Calculations on an interfacial Ge dangling bond (Si₂Ge back-bonds) at SiO2 on unstrained Si0.5Ge0.5(001) (0.5 Å into the Si0.5Ge0.5 from interface 2, total charge 0, reaction: Ge• + NH3 → Ge-NH2 + H) with LC-ωPBE (remark: one path at one site in one model; the bonds that change differ from those named; the released atom ends up bonded, not free; not checked against measurements) yield an ETS relative to neutral DB + NH3(g) of 1.26 eV and a ΔEFS vs. DB⁰ + NH3(g) of 0.56 eV.